AlZnSb2 (I-42d) by r2SCAN+rVV10 => wavelength (dip in reflectance) 610 nm, reflectance (dip in reflectance) 10 %
SnRb2S3 (P-1) by r2SCAN+rVV10 => electrons per atom (filled shells, Rb 4p) 6.0, band centre from the valence band top (filled shells, Rb 4p) -9.73 eV, electrons per atom (filled shells, Sn 5s) 1.1, band centre from the valence band top (filled shells, Sn 5s) -7.72 eV, electrons per atom (filled shells, Sn 5p) 2.0, electrons per atom (filled shells, S 3p) 4.9
C6H8N6O4 (P-1) by r2SCAN+rVV10 => calculated least direct gap 3.46 eV
Ga2MnNb (P4/mmm) by DFT (r2SCAN) => resistivity times mean free path along worst axis 23.9 ×10⁻¹⁶ Ω m²
CdHg2CaF8 (I-4m2) by DFT (r2SCAN) => field gradient Vzz (F) -2.59 ×10²¹ V/m², field gradient's asymmetry (F) 0.30
Ca2Mn2P2N (C2/m) by DFT (r2SCAN) => electrons per atom (filled shells, Mn 3d) 5.6, band centre from the Fermi level (filled shells, Mn 3d) -2.84 eV, electrons per atom (filled shells, P 3p) 4.4, band centre from the Fermi level (filled shells, P 3p) -3.20 eV, electrons per atom (filled shells, N 2p) 4.5, band centre from the Fermi level (filled shells, N 2p) -3.71 eV
CuTa4Ge (I422) by DFT (r2SCAN) => energy of formation -0.26 eV/atom
SnAg2NaF8 (P2/m) by r2SCAN+rVV10 => net moment 0.00 μB/atom
CaAsO2I (P2_1/m) by r2SCAN shifted to the HSE06 gap + SOC => refractive index at long wavelengths 2.07, electronic permittivity 4.30, refractive index at 589 nm 2.14, birefringence at long wavelengths 0.103, birefringence at 589 nm 0.122, Abbe number 22
SrSn4Te5 (Immm) by r2SCAN+rVV10 shifted to the HSE06 gap => refractive index at long wavelengths 5.13, electronic permittivity 26.3, refractive index at 589 nm 3.73, birefringence at long wavelengths 0.786, birefringence at 589 nm 0.816, onset of direct absorption at 1 per μm 0.83 eV
AuHf4C3 (P6_3/mmc) by DFT (r2SCAN) => electrons per atom (filled shells, Hf 5d) 2.8, electrons per atom (filled shells, Au 5d) 9.5, band centre from the Fermi level (filled shells, Au 5d) -4.84 eV, electrons per atom (filled shells, C 2p) 3.4, band centre from the Fermi level (filled shells, C 2p) -3.23 eV
IrSb3S6 (P21/m) by r2SCAN+rVV10 => bulk modulus 38 GPa
CoAgCl4 (P2/c) by r2SCAN+U+rVV10 shifted to the HSE06 gap => refractive index at long wavelengths 2.34, electronic permittivity 5.46, refractive index at 589 nm 2.09, birefringence at long wavelengths 0.321, birefringence at 589 nm 0.581, onset of direct absorption at 1 per μm 1.38 eV
Sc2O2Se (P-3m1) by DFT (r2SCAN) => elastic constant (C11) 226 GPa, elastic constant (C12) 91.6 GPa, elastic constant (C13) 89.0 GPa, elastic constant (C33) 245 GPa, elastic constant (C44) 91.3 GPa, elastic constant (C14) 13.9 GPa
Ni2YbSi2 (I4/mmm) by DFT (r2SCAN) => mean Bader basin volume (Yb) 14.5 Å³, mean Bader basin volume (Ni) 13.9 Å³, mean Bader basin volume (Si) 15.5 Å³
SnPd7Si2 (I4/mmm) by DFT (r2SCAN) => shear modulus 57.9 GPa, Young's modulus 156 GPa, Poisson ratio 0.35, density 9.82 g/cm³, hydrostatic bulk modulus 172 GPa, universal anisotropy index 0.75